Compound; Symmetry; Functional; Formation energy [eV per atom]; measured
NaUN2; I41/amd; DFT (PBE); -1.0; -
Na2TeO4 (sodium tellurate(VI)); C2/c, #15; DFT (PBE); -1.4; Na2TeO4 (phase not stated): formation enthalpy -1270.7 kJ/mol, or -1.8814 eV/atom (298 K)
La2Br2Cl; C2/m, #12; r²SCAN+rVV10; -2.0; -
CdCaO2; Cmmm, #65; HSE06 hybrid DFT; -2.0; -
double perovskite InCuCs2Br6; -; PBE0; -1.3; -
AcOBr (actinium oxybromide); P4/nmm, #129; r²SCAN+rVV10; -3.4; -
MoInF6; Imma, #74; r2SCAN meta-GGA; -2.7; -
PtTlF3; Pm-3m, #221; r2SCAN meta-GGA; -1.4; -
RbAuO2; Cmcm; r2SCAN meta-GGA; -0.8; -
RaS2O7; C2/c, #15; r²SCAN+rVV10; -1.9; -
FeLi2O3; Cmc21, #36; r²SCAN+U; -1.7; -
CuAgLi2F6; R-3, #148; HSE06 hybrid DFT; -2.1; -
VCoO3F; Pc, #7; r²SCAN+U; -2.2; -
Cr2Te2Cl; Pnma, #62; r²SCAN+rVV10; -0.7; -
La5CSb3; P63/mcm, #193; r2SCAN meta-GGA; -1.1; -
Cr4GaS8; F-43m, #216; DFT (PBE); -0.7; -